| Formula | Symmetry | Case | Theory | Remark | Result | experiment |
|---|---|---|---|---|---|---|
| PbI2 | Cmce | sheet, 4 layers | HSE06@PBE | - | conduction band minimum below the vacuum level 3.62 eV | - |
| TeS3 | Im-3m, No. 229 | (111) surface, 6.4 Å film | DFT (PBEsol) | - | vacuum work function 5.31 eV | - |
| SnSeS | Imma, No. 74 | - | DFT (PBE) | - | formation enthalpy -0.35 eV/atom | - |
| NbC | P63/mmc, No. 194 | (11-20) surface, 7.8 Å film | DFT (PBE) | - | density of electronic states g(E) within roughly 0.2 eV on either side of the Fermi level 0.412 states/eV per atom | - |
| ordered Cd0.5Hg0.5Se | P3m1, No. 156 | (11-20) surface, 4.4 Å film | MACE-MPA-0 (machine-learned potential) | - | surface energy per unit area 0.13 J/m2 | - |
| Cs2CuNbSe4 | Fddd, No. 70 | Zn_Cu defect, 16.7% Zn | DFT (PBE) | doubtful | net spin magnetic moment per cell 0.000 μB; maximum local spin moment 0.000 μB | - |
| LiCl | P63mc, No. 186 | (11-20) surface, 5.9 Å film | PBE+D3(BJ) | - | conduction band minimum below the vacuum level 1.66 eV | - |
| LaIrGe3 | I4mm | (100) surface, 4.4 Å film | optB88-vdW | doubtful: it includes the strain energy of another functional's geometry | surface energy per unit area 1.03 J/m2 | - |
| Ga2CO | R3m, No. 160 | (11-20) surface, 6.6 Å film | DFT (PBE) | doubtful: it includes the strain energy of another functional's geometry | surface energy per unit area 1.16 J/m2 | - |
| Fe2As | P4/nmm, No. 129 | (001) surface, 17.3 Å film | r2SCAN meta-GGA | doubtful: it includes the strain energy of another functional's geometry | surface energy per unit area 0.53 J/m2 | - |
| ZrPCl | P3m1, No. 156 | - | PBE+D3(BJ) | - | computed lowest direct bandgap 1.907 eV | - |
| delta-GaSe | P63mc | Si substituting for Ga (site 1 of 4), 4.17% Si | r²SCAN+D3(BJ) | doubtful | net spin magnetic moment per cell 0.079 μB; maximum local spin moment 0.005 μB | - |
| CsMgBr3 | R-3m | - | DFT (PBEsol) | - | cell volume per atom 31.5 A^3/atom | - |
| W2SeTe3 | P3m1 | neutral Te-on-Se antisite, 24-atom cell, from the pure elements | LAK | doubtful: it includes the strain energy of another functional's geometry | formation enthalpy 0.87 eV | - |
| zinc-blende AgBr | - | - | GFN1-xTB (tight binding) | - | longitudinal sound velocity v_l (polycrystalline) 3.022 km s⁻¹; S-wave velocity of the polycrystalline material 1.066 km s⁻¹; Debye temperature from elastic constants 114.0 K | AgBr (Fm-3m): longitudinal speed of sound = 3.06 km/s (low temperature, LA phonon velocity near zone centre), Debye temperature = 144 K (298 K, calorimetric, fitted to room-temperature data) |
| TaTiP2 | P4/mmm, No. 123 | - | DFT-LDA | - | unit-cell edge length a 3.494 Å; cell length c 4.939 Å; density 8.006 g cm⁻³; mean NN distance 2.470 Å; average nearest-neighbor distance around P (CN = 6) 2.470 Å | - |